chalcopyrite AlCuTe2, uniaxially strained by +2.4% along [110] | PBE | elastic strain energy: 3.112 meV/atom | uniaxial stress (tension positive): 1.493 GPa
Al3InSc2N6 (Amm2), (001) in-plane biaxial strain of +1% | PBE | elastic strain energy: 1.832 meV/atom | average in-plane stress (tensile positive): 3.148 GPa
Ga2MnTi (Cmmm), (001) in-plane biaxial strain of +1.5% | SevenNet-l3i5 (machine-learned potential) | elastic strain energy: 2.080 meV/atom | average in-plane stress (tensile positive): 1.449 GPa
Fe4Mn (I4/mmm), (001) biaxial strain, ε∥ = +2%, ε⊥ = 0 | MEAM (force field) (remark: doubtful: it relaxed to a cell whose proportions differ from the given one's by over 8%) | elastic strain energy: 9.560 meV/atom | average in-plane stress (tensile positive): 6.106 GPa
SnSSe (Cm), (001) biaxial strain, ε∥ = +2%, ε⊥ = 0 | PET-OMat-S+D3(BJ) (machine-learned potential) | elastic strain energy: 5.457 meV/atom | average in-plane stress (tensile positive): 1.673 GPa
Sr2MgWO6 (I4/m), +2% biaxial strain in the (001) plane | r2SCAN | elastic strain energy: 7.436 meV/atom | average in-plane stress (tensile positive): 4.673 GPa
Bi4SnTe7 (P-3m1), (0001) in-plane biaxial strain of -1.5% | rev-vdW-DF2 | elastic strain energy: 3.036 meV/atom | average in-plane stress (tensile positive): -0.951 GPa
BiLiI4 (Imma), (001) in-plane biaxial strain of -1% | PBE | elastic strain energy: 0.499 meV/atom | average in-plane stress (tensile positive): -0.179 GPa
Co2SbAsS2 (P21), (001) in-plane biaxial strain of -0.8% | PET-MAD-S 1.6 (machine-learned potential) | elastic strain energy: 1.773 meV/atom | average in-plane stress (tensile positive): -2.352 GPa
3C-SiC (F-43m), +1.5% shear strain between [001] and [110] | GFN1-xTB (tight binding) | elastic strain energy: 1.398 meV/atom | shear stress τ: 2.657 GPa
RbCsFCl (P4mm), uniaxially strained by +1% along [110] | vdW-DF-cx | elastic strain energy: 0.406 meV/atom | uniaxial stress (tension positive): 0.378 GPa
InAs, strained +3.6% in shear between [001] and [110] | LDA | elastic strain energy: 4.002 meV/atom | shear stress τ: 1.327 GPa
VHf2CN2 (Immm), (001) in-plane biaxial strain of +2.4% | PET-MAD-S 1.6 (machine-learned potential) | elastic strain energy: 19.26 meV/atom | average in-plane stress (tensile positive): 11.45 GPa
Ni8CoFe3 (P2/m), uniaxially strained by +0.75% along [001] | EAM (force field) | elastic strain energy: 0.264 meV/atom | uniaxial stress (tension positive): 0.995 GPa
Ga3PAs2 (P3m1), (0001) in-plane biaxial strain of -1.5% | GFN1-xTB (tight binding) | elastic strain energy: 4.464 meV/atom | average in-plane stress (tensile positive): -2.089 GPa
In3Al2As2Sb3 (Imm2), -2.25% biaxial strain in the (001) plane, other dimensions held | PBE | elastic strain energy: 10.78 meV/atom | average in-plane stress (tensile positive): -2.612 GPa
In2Ba2O5 (Ima2), uniaxially strained by +1% along [001] | MACE-MPA-0+D3(BJ) (machine-learned potential) | elastic strain energy: 0.612 meV/atom | uniaxial stress (tension positive): 1.122 GPa
A-La2O3, uniaxially strained by +1.5% along [1-100] | LDA | elastic strain energy: 1.119 meV/atom | uniaxial stress (tension positive): 1.505 GPa
Zr3N2O3 (Cmc21), (100) in-plane biaxial strain of -1% | MACE-MPA-0 (machine-learned potential) | elastic strain energy: 2.132 meV/atom | average in-plane stress (tensile positive): -2.343 GPa
MoGe (P213), +1% biaxial strain in the (001) plane | MACE-MPA-0 (machine-learned potential) | elastic strain energy: 1.865 meV/atom | average in-plane stress (tensile positive): 1.898 GPa
CdZnO2 (P-4m2), +2.4% biaxial strain in the (001) plane | PBEsol | elastic strain energy: 2.962 meV/atom | average in-plane stress (tensile positive): 1.434 GPa
AlCoMnNb (F-43m), (001) in-plane biaxial strain of -1.5% | LDA | elastic strain energy: 7.548 meV/atom | average in-plane stress (tensile positive): -6.386 GPa
Co3Rh3Ti2 (P-4m2), (001) in-plane biaxial strain of +1% | CHGNet 0.3.0 (machine-learned potential) | elastic strain energy: 0.735 meV/atom | average in-plane stress (tensile positive): 0.918 GPa
rock-salt NaF, strained +4.5% in shear between [001] and [110] | PBE | elastic strain energy: 2.194 meV/atom | shear stress τ: 1.189 GPa
MgSiO3 (C2/m), (100) in-plane biaxial strain of -3% | LDA (remark: doubtful) | elastic strain energy: 21.73 meV/atom
TiW2ZrSi4 (Pmm2), (100) in-plane biaxial strain of -0.5% | SevenNet-0 (machine-learned potential) | elastic strain energy: 0.455 meV/atom | average in-plane stress (tensile positive): -0.903 GPa
GeSiO4 (P63), (0001) biaxial strain, ε∥ = -3%, ε⊥ = 0 | rigid-ion Morse (force field) (remark: doubtful) | elastic strain energy: 11.66 meV/atom | average in-plane stress (tensile positive): -2.240 GPa
TaTiSiGe (Pmmm), (001) biaxial strain, ε∥ = -4.5%, ε⊥ = 0 | PBEsol | elastic strain energy: 73.15 meV/atom | average in-plane stress (tensile positive): -18.04 GPa
Se (P3121), (0001) biaxial strain, ε∥ = +3%, ε⊥ = 0 | PBEsol+D3(BJ) | elastic strain energy: 6.919 meV/atom | average in-plane stress (tensile positive): 1.859 GPa
cubic SrTiO3 (Pm-3m), +1.6% biaxial strain in the (110) plane | rigid-ion Morse (force field) | elastic strain energy: 6.583 meV/atom | average in-plane stress (tensile positive): 5.327 GPa
Si2GeO6 (C2), (001) biaxial strain, ε∥ = +2.4%, ε⊥ = 0 | PBEsol | elastic strain energy: 3.149 meV/atom | average in-plane stress (tensile positive): 1.821 GPa
Mg5ZnO6 (P2/m), +1.5% shear strain between [001] and [100] | PET-OMat-S (machine-learned potential) | elastic strain energy: 0.644 meV/atom | shear stress τ: 1.399 GPa